{"formula": "orthorhombic Fe2Pt", "sg": "Immm, orthorhombic", "xc": "r2SCAN meta-GGA", "G [GPa]": 67.9, "Young's modulus [GPa]": 183, "Poisson ratio": 0.35, "density [g/cc]": 12.7, "bulk modulus [GPa]": 197, "universal anisotropy factor A_U": 2.4}
{"formula": "rhombohedral CoGa4", "sg": "R-3m, rhombohedral", "xc": "r2SCAN meta-GGA", "G [GPa]": 44.6, "Young's modulus [GPa]": 112, "Poisson ratio": 0.26, "density [g/cc]": 6.78, "bulk modulus [GPa]": 77.9, "universal anisotropy factor A_U": 1.2}
{"formula": "rhombohedral MgMn(CO3)2", "sg": "R-3, rhombohedral", "xc": "r2SCAN+U", "G [GPa]": 58.2, "Young's modulus [GPa]": 149, "Poisson ratio": 0.28, "density [g/cc]": 3.38, "bulk modulus [GPa]": 110, "universal anisotropy factor A_U": 0.85}
{"formula": "La6SbAs2P3", "sg": "C2/m", "xc": "r2SCAN+rVV10", "G [GPa]": 43.7, "Young's modulus [GPa]": 109, "Poisson ratio": 0.25, "density [g/cc]": 5.64, "bulk modulus [GPa]": 71.4, "universal anisotropy factor A_U": 0.79}
{"formula": "trigonal Y3P2Te", "sg": "P-3m1, trigonal", "xc": "r2SCAN meta-GGA", "G [GPa]": 55.0, "Young's modulus [GPa]": 135, "Poisson ratio": 0.22, "density [g/cc]": 5.07, "bulk modulus [GPa]": 80.9, "universal anisotropy factor A_U": 0.48}
{"formula": "triclinic Tl4ZrS4", "sg": "P-1, triclinic", "xc": "r2SCAN+rVV10", "G [GPa]": 16.2, "Young's modulus [GPa]": 40.8, "Poisson ratio": 0.26, "density [g/cc]": 7.27, "bulk modulus [GPa]": 28.0, "universal anisotropy factor A_U": 1.1}
{"formula": "CaLa3Zn2", "sg": "P4/mmm", "xc": "r2SCAN meta-GGA", "G [GPa]": 19.3, "Young's modulus [GPa]": 47.8, "Poisson ratio": 0.24, "density [g/cc]": 5.19, "bulk modulus [GPa]": 29.0, "universal anisotropy factor A_U": 0.78}
{"formula": "cubic Ti6PtSb", "sg": "Pm-3, cubic", "xc": "r2SCAN meta-GGA", "G [GPa]": 73.1, "Young's modulus [GPa]": 187, "Poisson ratio": 0.28, "density [g/cc]": 7.52, "bulk modulus [GPa]": 142, "universal anisotropy factor A_U": 0.06}
{"formula": "tetragonal SrZrPd2", "sg": "P4/mmm, tetragonal", "xc": "r2SCAN meta-GGA", "G [GPa]": 30.6, "Young's modulus [GPa]": 81.2, "Poisson ratio": 0.33, "density [g/cc]": 7.36, "bulk modulus [GPa]": 78.0, "universal anisotropy factor A_U": 0.41}
{"formula": "monoclinic AgCuIn2Te2Se2", "sg": "C2, monoclinic", "xc": "r2SCAN+rVV10", "G [GPa]": 16.9, "Young's modulus [GPa]": 45.9, "Poisson ratio": 0.36, "density [g/cc]": 5.91, "bulk modulus [GPa]": 53.1, "universal anisotropy factor A_U": 0.93}
{"formula": "BaCrRuP2", "sg": "I-4m2", "xc": "r2SCAN meta-GGA", "G [GPa]": 44.8, "Young's modulus [GPa]": 114, "Poisson ratio": 0.27, "density [g/cc]": 5.83, "bulk modulus [GPa]": 80.7, "universal anisotropy factor A_U": 0.54}
{"formula": "hexagonal SrTa4O11", "sg": "P6_322, hexagonal", "xc": "r2SCAN meta-GGA", "G [GPa]": 36.7, "Young's modulus [GPa]": 103, "Poisson ratio": 0.41, "density [g/cc]": 7.81, "bulk modulus [GPa]": 187, "universal anisotropy factor A_U": 34}
{"formula": "orthorhombic La2Mg4FeCu", "sg": "Amm2, orthorhombic", "xc": "r2SCAN meta-GGA", "G [GPa]": 24.4, "Young's modulus [GPa]": 62.2, "Poisson ratio": 0.27, "density [g/cc]": 4.36, "bulk modulus [GPa]": 45.9, "universal anisotropy factor A_U": 1.5}
{"formula": "orthorhombic Ti4CuO2", "sg": "Cmcm, orthorhombic", "xc": "r2SCAN meta-GGA", "G [GPa]": 96.0, "Young's modulus [GPa]": 247, "Poisson ratio": 0.29, "density [g/cc]": 5.69, "bulk modulus [GPa]": 192, "universal anisotropy factor A_U": 0.30}
{"formula": "tetragonal AuIn5Te8", "sg": "P-42m, tetragonal", "xc": "r2SCAN+rVV10", "G [GPa]": 15.1, "Young's modulus [GPa]": 38.9, "Poisson ratio": 0.29, "density [g/cc]": 6.14, "bulk modulus [GPa]": 30.5, "universal anisotropy factor A_U": 0.98}
{"formula": "Rh2Ga9", "sg": "P21/c", "xc": "r2SCAN meta-GGA", "G [GPa]": 55.7, "Young's modulus [GPa]": 141, "Poisson ratio": 0.26, "density [g/cc]": 7.71, "bulk modulus [GPa]": 96.7, "universal anisotropy factor A_U": 0.54}
{"formula": "Ba2VO2F5", "sg": "P-1", "xc": "r2SCAN meta-GGA", "G [GPa]": 17.9, "Young's modulus [GPa]": 47.7, "Poisson ratio": 0.33, "density [g/cc]": 4.70, "bulk modulus [GPa]": 42.6, "universal anisotropy factor A_U": 3.4}
{"formula": "tetragonal BaSrTiO4", "sg": "I4mm, tetragonal", "xc": "r2SCAN meta-GGA", "G [GPa]": 65.3, "Young's modulus [GPa]": 166, "Poisson ratio": 0.27, "density [g/cc]": 5.52, "bulk modulus [GPa]": 121, "universal anisotropy factor A_U": 0.31}
{"formula": "monoclinic V2P3O10", "sg": "P2_1/m, monoclinic", "xc": "r2SCAN+U", "G [GPa]": 59.5, "Young's modulus [GPa]": 154, "Poisson ratio": 0.29, "density [g/cc]": 3.37, "bulk modulus [GPa]": 121, "universal anisotropy factor A_U": 0.84}
{"formula": "hexagonal La3Pt2ZnIn3", "sg": "P-62m, hexagonal", "xc": "r2SCAN meta-GGA", "G [GPa]": 36.9, "Young's modulus [GPa]": 96.2, "Poisson ratio": 0.30, "density [g/cc]": 9.28, "bulk modulus [GPa]": 81.5, "universal anisotropy factor A_U": 0.31}
{"formula": "monoclinic RbCaCuH4", "sg": "P2_1/m, monoclinic", "xc": "r2SCAN meta-GGA", "G [GPa]": 12.8, "Young's modulus [GPa]": 32.6, "Poisson ratio": 0.28, "density [g/cc]": 3.00, "bulk modulus [GPa]": 22.9, "universal anisotropy factor A_U": 2.5}
{"formula": "rhombohedral CdCN2", "sg": "R-3m, rhombohedral", "xc": "r2SCAN meta-GGA", "G [GPa]": 23.6, "Young's modulus [GPa]": 65.6, "Poisson ratio": 0.39, "density [g/cc]": 4.79, "bulk modulus [GPa]": 90.9, "universal anisotropy factor A_U": 3.4}
{"formula": "hexagonal Zr3Co2CuAl3", "sg": "P-62m, hexagonal", "xc": "r2SCAN meta-GGA", "G [GPa]": 86.6, "Young's modulus [GPa]": 215, "Poisson ratio": 0.24, "density [g/cc]": 6.16, "bulk modulus [GPa]": 137, "universal anisotropy factor A_U": 0.48}
{"formula": "SmCo2P2", "sg": "I4/mmm", "xc": "r2SCAN meta-GGA", "G [GPa]": 104, "Young's modulus [GPa]": 251, "Poisson ratio": 0.20, "density [g/cc]": 7.70, "bulk modulus [GPa]": 139, "universal anisotropy factor A_U": 0.40}
{"formula": "Sc4Zn2InGa", "sg": "R-3m", "xc": "r2SCAN meta-GGA", "G [GPa]": 45.8, "Young's modulus [GPa]": 116, "Poisson ratio": 0.26, "density [g/cc]": 5.29, "bulk modulus [GPa]": 81.4, "universal anisotropy factor A_U": 2.2}
{"formula": "monoclinic La6IrS5", "sg": "C2/m, monoclinic", "xc": "r2SCAN+rVV10", "G [GPa]": 36.3, "Young's modulus [GPa]": 94.7, "Poisson ratio": 0.30, "density [g/cc]": 6.39, "bulk modulus [GPa]": 80.4, "universal anisotropy factor A_U": 0.41}
{"formula": "rhombohedral CaMgAsBr", "sg": "R-3m, rhombohedral", "xc": "r2SCAN+rVV10", "G [GPa]": 17.9, "Young's modulus [GPa]": 44.6, "Poisson ratio": 0.25, "density [g/cc]": 3.42, "bulk modulus [GPa]": 26.3, "universal anisotropy factor A_U": 1.1}
{"formula": "triclinic C7H8ClNO6", "sg": "P-1, triclinic", "xc": "r2SCAN+rVV10", "G [GPa]": 6.9, "Young's modulus [GPa]": 18.3, "Poisson ratio": 0.32, "density [g/cc]": 1.83, "bulk modulus [GPa]": 15.1, "universal anisotropy factor A_U": 3.8}
{"formula": "orthorhombic CaLaSn2", "sg": "Amm2, orthorhombic", "xc": "r2SCAN meta-GGA", "G [GPa]": 29.4, "Young's modulus [GPa]": 74.0, "Poisson ratio": 0.26, "density [g/cc]": 5.53, "bulk modulus [GPa]": 51.2, "universal anisotropy factor A_U": 0.64}
{"formula": "Li4Ba3Bi4", "sg": "Immm", "xc": "r2SCAN+rVV10", "G [GPa]": 23.8, "Young's modulus [GPa]": 57.0, "Poisson ratio": 0.20, "density [g/cc]": 6.40, "bulk modulus [GPa]": 31.1, "universal anisotropy factor A_U": 0.40}
{"formula": "ZrPdZn4", "sg": "P6/mmm", "xc": "r2SCAN meta-GGA", "G [GPa]": 55.8, "Young's modulus [GPa]": 146, "Poisson ratio": 0.31, "density [g/cc]": 8.25, "bulk modulus [GPa]": 125, "universal anisotropy factor A_U": 0.32}
{"formula": "rhombohedral Sr2RhRuO6", "sg": "R-3, rhombohedral", "xc": "r2SCAN meta-GGA", "G [GPa]": 65.8, "Young's modulus [GPa]": 176, "Poisson ratio": 0.34, "density [g/cc]": 6.50, "bulk modulus [GPa]": 179, "universal anisotropy factor A_U": 0.11}